crystal, space group, system, method, remark, result
trigonal Ga3Sb2, P-3m1, -, PET-MAD-S 1.6 (machine-learned potential), -, atomic volume 24.8 Å3/atom
Zn6S3Se2Te, P31m, -, GGA-PBEsol, -, heat of formation -0.67 eV/atom
orthorhombic Zr3Co4Ge4, Immm, -, HSE, -, computed band gap 0.00 eV
tetragonal MgGeAs2, I-42d, at a pressure of 3 GPa, Hartree-Fock, -, computed minimum direct band gap 7.005 eV
rhombohedral AuGaO2, R-3m, at a pressure of 5 GPa, r2SCAN+rVV10, -, atomic volume 11.6 Å3/atom
orthorhombic Lu2S2Se, Immm, -, rev-vdW-DF2, without LO-TO splitting, highest optical phonon frequency at Γ 320 cm^-1
W2VSi2Ge, Cmmm, on the lattice of Ti2VSi2Ge, SG4, -, DOS near EF (about ±0.2 eV) 0.658 states/eV per atom
rhombohedral PtGe, R-3m, -, HSE, -, DOS near EF (about ±0.2 eV) 0.281 states/eV per atom; Fermi velocity averaged over the Fermi surface 12.25 10⁵ m/s
trigonal CoAuCu, P3m1, under biaxial strain of +1% in the (11-20) plane, PBEsol+DMFT, -, largest persistent d-electron local moment in the paramagnet 1.548 μ_B; max. d-shell μ_inst 1.841 μ_B; mass enhancement m*/m 6.053
trigonal BaZrV2O8, P-3m1, -, HSE, -, heat of formation -2.97 eV/atom
rhombohedral ordered Mg0.5Zn0.5S, R-3m, -, GW (G₀W₀@r2SCAN), -, computed band gap 3.69 eV
RbAgH2I4, I222, -, MN12-SX, -, computed minimum direct band gap 3.354 eV